DFT results

According to GGA-PBE, tetragonal PbTiO3 (P4mm) (+0.8% uniaxial strain along [001]) (remark: without LO-TO splitting) has a highest Γ-point phonon frequency of 752 cm-1. In the lab, unstrained PbTiO3 (tetragonal, P4mm) shows a highest zone-centre phonon of 794 cm⁻¹ (single crystal, A1(LO3) mode, Raman).

According to PBE+D3(BJ), Al4TeSe2S (P3, trigonal) ((0001) biaxial strain, ε∥ = +2%, ε⊥ = 0) has a directional harmonic mean hole mass ⟨1/mh*⟩⁻¹ of 0.463 m₀, an energy difference ΔE with respect to the unstrained lattice of 6.687 meV/atom and a direction-averaged in-plane stress σip (positive for tension) of 2.086 GPa.

At the Stillinger-Weber (force field) level, cadmium mercury zinc telluride (CdHgZnTe3) (Imm2, orthorhombic) (+3% equibiaxial strain in (001)) shows an energy difference ΔE with respect to the unstrained lattice of 10.86 meV/atom and a direction-averaged in-plane stress σip (positive for tension) of 1.777 GPa.

At the PBEsol+D3(BJ) level, Mg6SeTe5 (Cmmm, orthorhombic) (+2.4% equibiaxial strain in (001)) shows a calculated bandgap of 0.4 eV.